DFT results

RPBE on r2SCAN geometries predicts that yttrium in place of an ruthenium atom in amorphous Ru50Zr50 (averaged over the different sites) (remark: not checked against measurements; a learned potential made the glass; some hops differ from the host atom's; only 2 sites gave a value; sites were chosen for an easy hop of the host's atom) has a binding energy with an adjacent ruthenium vacancy, positive when binding is favorable of -0.01 eV.
RPBE on r2SCAN geometries gives rhenium in place of an ruthenium atom in amorphous Ru80P20 (averaged over the different sites) (remark: not checked against measurements; a learned potential made the glass; sites were chosen for an easy hop of the host's atom) a binding energy with an adjacent ruthenium vacancy, positive when binding is favorable of -0.06 eV and a migration barrier into a neighboring Ru vacancy of 1.07 eV.
PBEsol on r2SCAN geometries predicts that yttrium in place of an ruthenium atom in amorphous Ru70Ta30 (averaged over the different sites) (remark: not checked against measurements; a learned potential made the glass; some hops differ from the host atom's; only 1 site gave a value; sites were chosen for an easy hop of the host's atom) has a binding energy with an adjacent ruthenium vacancy, positive when binding is favorable of 2.08 eV.